Calculated properties

Within PBE+D3, beta-Mg₃As₂ [#164] is found to have an E_f of -0.7 eV per atom. Measurements on Mg3As2 (cubic, Ia-3) find a formation enthalpy of -421 kJ/mol.